{"formula": "gaseous Fe(dmbd)", "case": "name: (2,3-dimethylbutadiene)iron", "xc": "B2GP-PLYP-D3(BJ)//ωB97X-D3(BJ)", "remark": "not checked against measurements; a ground state's spin is unsure; spin-contaminated; the ion may have a lower form", "anion vertical detachment energy [eV]": 0.99}
{"formula": "wurtzite GaN", "sg": "P6_3mc", "case": "sodium interstitial defect", "xc": "HSE06 hybrid DFT", "distance from the Na atom to its nearest neighbour, N (charge +1) [Å]": 2.12}
{"formula": "clean surface of InGaZnO4 in the amorphous phase", "case": "C atom (in C6H16NSi; bonded to H, 2 C and N; one of 2 alike) of reacted SiH3(NiPr2) (split into C6H16NSi (on Ga and O) and H (on Zn)), coverage 0.86 per nm²", "xc": "r2SCAN ΔSCF on r2SCAN+rVV10 geometries", "remark": "not checked against measurements; one small patch, and a learned potential made the glass; other products may be lower", "core-level C 1s binding-energy shift (relative to C bonded to H, N and 2 C in gaseous SiH3(NiPr2)) [eV]": 0.75, "initial-state part of the C 1s shift (relative to C bonded to H, N and 2 C in gaseous SiH3(NiPr2)) [eV]": 1.91, "final-state (screening) part of the C 1s shift (relative to C bonded to H, N and 2 C in gaseous SiH3(NiPr2)) [eV]": -1.16}
{"formula": "wurtzite AlN with Zn on 4.17% of the cation sites and Zr on 4.17% of the cation sites", "case": "stress-free, one quasi-random Al44Zn2Zr2N48 cell", "xc": "r2SCAN+rVV10", "static permittivity perpendicular to c (at fixed strain)": 8.26, "static permittivity along c (at fixed strain)": 10.06}
{"formula": "tungstenite (WS2)", "sg": "P6_3/mmc", "case": "lithium interstitial defect, in the growth that favours it most, with chemical potentials relative to the elements of -1.58 eV for Li", "xc": "r2SCAN+rVV10 with HSE06 band edges", "remark": "a lower state may be missing; not checked against measurements", "formation energy with Fermi level at valence band top (charge +1) [eV]": -0.09, "formation energy with Fermi level in mid gap [eV]": 0.70}
{"formula": "gaseous NiClBr⁺", "case": "quartet, cation of: bromochloronickel", "xc": "B2GP-PLYP-D3(BJ)//ωB97X-D3(BJ)", "remark": "the doublet is spin-contaminated, so the true gap may differ much; a ground state's spin is unsure", "electronic energy of the doublet relative to the quartet [eV]": 0.09}
{"formula": "reaction MoH2(EtCp)* → MoH2* + (EtCp)* on Mo(110)", "xc": "rev-vdW-DF2", "remark": "a much lower path may exist; DFT didn't follow the whole path", "Mo-C distance in the transition state (breaking bond) [Å]": 2.31, "magnitude of the transition state's imaginary frequency (rigid slab) [cm-1]": 100, "net Bader charge on the adsorbate in the transition state [e]": -1.49, "zero-point correction to the forward barrier [eV]": -0.23}
{"formula": "VSi2", "sg": "P6_222", "case": "Si randomly substituted for V, 5.8 per 100 lattice sites, or 17% of the V sites", "xc": "DFT (PBEsol)", "shortest distance from V to the nearest V [Å]": 3.02, "shortest distance from V to the nearest Si [Å]": 2.39, "shortest distance from Si to the nearest Si [Å]": 2.32}